Calculated properties

We ran r²SCAN+rVV10 on Ga substituting for Zn in ZnTe (space group P6422) (1 in 12) (remark: doubtful) and found that its total spin magnetic moment of the cell is 0.333 μ_B and its maximum local spin moment is 0.066 μ_B.
We ran DFT (PBEsol) on a Ti atom occupying a vanadium lattice site in VAgSrO4 (space group P21/m) (substituted fraction x = 1/4) and found that its total spin magnetic moment of the cell is 1 μ_B and its maximum local spin moment is 0.229 μ_B.